cubic InCu4Mg in F-43m, r²SCAN geometry by LAK → ballistic conductance per area (across the (001) plane) 0.851 ×10¹⁵ S/m², ballistic conductance per area (across the (110) plane) 0.897 ×10¹⁵ S/m², ballistic conductance per area (across the (111) plane) 0.855 ×10¹⁵ S/m²
gaseous CH3I, name: iodomethane by ωB97M-V without VV10//ωB97X-D3(BJ) (remark: not checked against measurements) → mean static electronic polarizability 7.34 Å³
non-crystalline sp² BN, reaction B-N + H2 → B-H + H-N of one molecule with one B-N bond, bond selected as typical, B–N distance 1.44 Å, first shell of 3 N for the attacked B and 3 B for the leaving N, B–N–B angles involving the bond 110°, 119° by transition-state theory on r²SCAN+rVV10 (remark: not checked against measurements; the glass is a bond-switching model; other bonds change too; no tunnelling or back reaction) → log10 of the prefactor in s⁻¹ (including the zero-point term, 25 °C) 10.5, log10 of the rate constant in s⁻¹ (once the molecule is beside the bond, 400 °C) -4.3, log10 of the rate per bond in s⁻¹ (in equilibrium with the gas at 1 bar, 400 °C) -9.1, log10 of the prefactor in s⁻¹ (including the zero-point term, 400 °C) 10.8, log10 of the rate constant in s⁻¹ (once the molecule is beside the bond, 900 °C) 2.1, log10 of the rate per bond in s⁻¹ (in equilibrium with the gas at 1 bar, 900 °C) -2.5
hawleyite (cadmium sulfide), O_{i}, chemical potentials referenced to the elemental phases by HSE06 (remark: a lower state may be missing; not checked against measurements) → formation energy with Fermi level in mid gap 0.35 eV, most stable charge with Fermi level in mid gap 0.00 e, formation energy with Fermi level at valence band top (charge +1) -0.33 eV, formation energy with Fermi level at valence band top (charge 0) 0.35 eV
zinc-blende aluminum arsenide, Er_{Al}, chemical potentials referenced to the elemental phases by r²SCAN with HSE06 band edges (remark: the guest's 4f shell is frozen; not checked against measurements) → formation energy with Fermi level in mid gap -0.22 eV, most stable charge with Fermi level in mid gap 0.00 e
formation of [Ni(C3H4N2)2(H2O)4]²⁺ from [Ni(C3H4N2)(H2O)5]²⁺ and C3H4N2 in aqueous solution with release of H2O, ligand, in any protonation state: imidazole by r²SCAN-D4/SMD//B3LYP-D4 with 12 explicit outer waters (remark: the same calculation in ωB97M-V/SMD missed its lab check; the method's mean absolute error on like measurements is 1.9 log units) → log10 of the binding constant at 25 °C 4.4
reduced-density amorphous InGaZnO4 (ρ = 4.75 g cm⁻³), O atom (neighbours Ga at 1.82 Å (which has 4 O), Ga at 1.83 Å (4 O); 3.11 Å from the defect) at an O vacancy (charge 0; the missing O was bonded to 2 In, 1 Ga and 1 Zn; nearest metals Ga at 2.0 Å, Zn at 2.5 Å, In at 2.6 Å, In at 2.9 Å and Zn at 3.3 Å) by LAK on r²SCAN geometries (remark: such values missed their lab check; a learned potential made the glass) → quadrupole coupling C_Q of ¹⁷O -5.45 MHz, field-gradient asymmetry η 0.55
aqueous cleavage of the Si-O bond of Si(OH)2-O in the ring Si(OH)2O(SiH2O)4 (a cluster model of SiO2) by H3PO4, explicit solvation by 3 further H2O, 1 mol dm⁻³ etchant, by an associative mechanism by ωB97M-V/SMD//B3LYP-D4 (remark: this method missed its lab check; the change with temperature is unreliable) → Gibbs energy barrier at 80 °C (largest rise from the reactants or any minimum reached first) 77.4 kJ/mol, log10 of the Eyring rate per bond in s⁻¹ (80 °C, 1 mol/L of etchant) 1.4, Gibbs energy barrier at 160 °C (largest rise from the reactants or any minimum reached first) 96.1 kJ/mol, log10 of the Eyring rate per bond in s⁻¹ (160 °C, 1 mol/L of etchant) 1.4